Simulation summary

| Crystal | Symmetry | Theory | Bandwidth of hyperbolic dispersion [eV] | Average interband ε₂ between 800 and 2500 nm |
|---|---|---|---|---|
| Pt5Cu2Au | Pbam | r2SCAN meta-GGA | 0.00 | 65 |